When Mg on Si's site next to interstitial Li in α-quartz SiO2 (space group P3221) (net spin 2 μB at charge +1 and 1 μB at charge 0) is calculated with DFT (r2SCAN) (remark: the spin is unsure; such values missed their lab check), the PL band width W(0 K) for electron capture by the +1 state is 0.57 eV.
We ran harmonic transition-state theory on optB88-vdW//rev-vdW-DF2 on SiH₂Br₂(ads) → SiHBr₂(ads) + H(ads) on the W(110) surface (remark: the same calculation in rev-vdW-DF2 missed its lab check on barriers; it probably has a faster way to split; the saddle is mainly another motion than the bond's breaking; further bonds break past the saddle) and found that its log10(k1/s⁻¹), forward step, T = 200 °C is 11.8, its log10(k1/s⁻¹), forward step, T = 300 °C is 12.0, its log10(k1/s⁻¹), forward step, T = 400 °C is 12.1, its common logarithm of the rate constant of the back reaction in s⁻¹ per site, at 300 °C and unit coverages is 8.8 and its log10 of the reaction probability per gas-surface collision at 300 °C is 0.0.
When a Zn atom (bonded to 4 O; 2.46 Å from the defect) at interstitial H (charge -1; as H on metal; nearest metals Zn at 1.7 Å, Ga at 1.7 Å, Zn at 2.5 Å, Ga at 2.9 Å and Ga at 3.1 Å) in non-crystalline Ga-Zn oxide of metal composition Ga:Zn = 5:1 is calculated with HSE06 on r2SCAN geometries (remark: such values missed their lab check; a learned potential made the glass; usually not the lowest form at this charge), the ⁶⁷Zn quadrupole coupling constant (C_Q) is 16.9 MHz.
When the etch step (*C)3SiH + Cl(g) → (*C)3Si• + HCl(g) (Cl• taking H) on H-terminated 4H-SiC(0001) (one H per surface Si atom) (0.98 nm² supercell) is calculated with r2SCAN+rVV10 (remark: on the hexagonally stacked one of this polytype's two terraces), the outward dipole difference per cell, μ_final − μ_initial, between the surfaces after and before the step, with any gaseous product desorbed is 0.00 e Å.
We ran rev-vdW-DF2 on an ordered monolayer of the amine C6H7N (R-NH2 → RNH2*, R = phenyl) on bare Cu(100) surface (3.94 molecules/nm², 2 per cell) (remark: this kind of calculation missed its lab check; such tilts were far too large; not every molecule is bonded to the surface) and found that its average tilt of the tails away from the perpendicular to the surface is 52 degrees.
When an O vacancy with added F near the interface of Al2O3 on GaN(0001) (1.1 Å into the amorphous Al2O3 from interface 1, the Ga face, (0001), of GaN against Al2O3) is calculated with hybrid DFT (HSE06) (remark: one site in one model; includes a wider rearrangement of the stack; a lower structure may be missing; not checked against measurements), the F binding energy (positive if bound) relative to interstitial F 5.2 Å into amorphous Al₂O₃, Fermi level at the VBM of GaN is 1.73 eV and the EB for F relative to F_i 5.2 Å into a-Al₂O₃ (EF at GaN midgap, EB > 0 bound) is 1.73 eV.
When C on Si's site next to interstitial Fe in diamond cubic Si (space group Fd-3m) (net spin 3 μB at charge +1 and 2 μB at charge 0, in a metastable form at charge +1) is calculated with HISS (remark: the pair isn't bound at some charges; such barriers missed their lab check, and real ones can be far lower), the classical electron trapping barrier from configuration-coordinate potential energy curves, defect charge +1 before capture is 0.07 eV, the Marcus barrier height for electron trapping at the defect with charge +1 is 0.06 eV and the activation barrier for capture of a hole at charge 0, Marcus model is 1.86 eV.
When ZnTe:In (F-43m, [In] = 1.1×10²¹ cm⁻³, 6.25% of the Zn sublattice) (periodic dopant array, charge state q = 0, cell fixed to the undoped r2SCAN+rVV10 lattice, no SOC) is calculated with HSE06 on r2SCAN geometries (remark: not checked against measurements; unreliable, as the coarse k-mesh may polarize the carriers falsely; its carriers are neither clearly free nor bound), the Ev(minority spin) − Ev(majority spin) is 0.031 eV.